DFT results

Compound & Symmetry & Method & Remark & Energy of formation [eV per atom] & experiment \\
\hline
Al6 B1 P7 & R3m, No. 160 & HSE06 & doubtful: it includes the strain energy of another functional's geometry & -0.57 & - \\
Ge3 Pb5 & R3m, No. 160 & r²SCAN+rVV10 & doubtful: it includes the strain energy of another functional's geometry & 0.31 & - \\
As1 Pt1 Te1 & Pmn2_1, No. 31 & MACE-MPA-0 (machine-learned potential) & - & -0.40 & - \\
Hf1 Nb1 O6 Sc1 & P-31c, No. 163 & r2SCAN & - & -3.39 & - \\
Co1 Fe2 Mn1 & R-3m, No. 166 & MACE-MPA-0 (machine-learned potential) & - & 0.06 & - \\
Al3 Ga2 Rh1 & Immm, No. 71 & optB86b-vdW & doubtful: it includes the strain energy of another functional's geometry & -0.28 & - \\
O3 Te1 & Pnna, No. 52 & r2SCAN & - & -0.89 & O3 Te1 (R-3c): formation enthalpy -348 kJ/mol (298 K) \\
Al2 C4 Mo3 Ta3 & P-3m1, No. 164 & SOGGA & - & -0.36 & - \\
Cd1 O6 Si1 Y2 & R-3, No. 148 & r2SCAN & - & -3.00 & - \\
Mn3ZnS2Te2 & R3m & HSE06 & not the ground state & -0.86 & - \\
TaNbAs2 & Imm2 & HSE06 & doubtful: it includes the strain energy of another functional's geometry & -0.81 & - \\
Mg1 N4 Ni1 Th2 & Pmm2, No. 25 & r2SCAN & - & -1.09 & - \\